First-principles data

AgCu2Sn (space group P4mm) was studied in SCAN, where its DOS within ~0.2 eV of EF equals 0.260 states/eV per atom and its Fermi-surface average of vF equals 9.555 10⁵ m/s.